Computed values

We ran HSE06 on r2SCAN geometries on an O atom (bonded to 3 Ga; to 1 In and 2 Ga without the defect; 3.43 Å from the defect) at an O vacancy (charge +2; the missing O was bonded to 3 Ga; nearest metals Ga at 2.0 Å, Ga at 2.1 Å, Ga at 2.2 Å, In at 3.2 Å and Ga at 3.7 Å) in amorphous In-Ga-O with In:Ga = 1:2 (remark: such values missed their lab check; a learned potential made the glass; includes a lasting rearrangement of the glass) and found that its ¹⁷O quadrupolar coupling constant C_Q is 4.85 MHz.
We ran DFT-r2SCAN on an O atom (bonded to 3 Ga; 2.76 Å from the defect) at an O vacancy holding two H (charge +2; as one H on metal and a hydroxyl; the missing O was bonded to 1 In, 2 Ga and 1 Zn; nearest metals Ga at 1.8 Å, Ga at 2.3 Å, In at 2.4 Å, Zn at 2.8 Å and Ga at 3.4 Å) in amorphous In-Ga-Zn oxide (In:Ga:Zn = 2:3:1) (remark: such values missed their lab check; a learned potential made the glass) and found that its ¹⁷O quadrupolar coupling constant C_Q is 4.93 MHz and its asymmetry parameter η of the electric field gradient tensor is 0.41.
When an O atom (bonded to 2 Ga and 1 Zn; 2.63 Å from the defect) at an O vacancy holding one H (charge -1; as H on metal; the missing O was bonded to 3 Ga; nearest metals Ga at 1.5 Å, Ga at 1.7 Å, Ga at 2.1 Å, Zn at 3.6 Å and Ga at 3.6 Å) in amorphous Ga-Zn oxide (Ga:Zn = 2:1) is calculated with LAK on r2SCAN geometries (remark: such values missed their lab check; a learned potential made the glass; metals trap two of the electrons), the ¹⁷O quadrupolar coupling constant C_Q is 6.09 MHz.
When an O atom (bonded to 3 Ga at 1.87 to 1.93 Å) in amorphous In-Ga-O with In:Ga = 1:5 (quenched, defect-free, sample ID 8) is calculated with HSE06 on r2SCAN geometries (remark: such values missed their lab check; a learned potential made the glass), the ¹⁷O quadrupolar coupling constant C_Q is 7.42 MHz.
When an O atom (bonded to 2 Ga and 1 Zn; 2.88 Å from the defect) at an O vacancy holding one H (charge -1; as H on metal; the missing O was bonded to 2 Ga and 1 Zn; nearest metals Ga at 1.2 Å, Ga at 1.8 Å, Zn at 2.1 Å, Ga at 3.4 Å and Ga at 3.7 Å) in amorphous Ga-Zn oxide (Ga:Zn = 1:1) is calculated with HSE06 on r2SCAN geometries (remark: such values missed their lab check; a learned potential made the glass; metals trap two of the electrons), the ¹⁷O quadrupolar coupling constant C_Q is 5.02 MHz.